CuInP2S6-type monolayer of CuGaP2Se6 at the transition state of uniform reversal with its dipole like the polar form's, the polar form is taken with its dipole pointing up, in an applied vertical field D/ε0, positive upward, atoms held fixed; LDA (remark: not checked against measurements); energy relative to its polar form at 2 V/nm 27.10 meV per 10-atom cell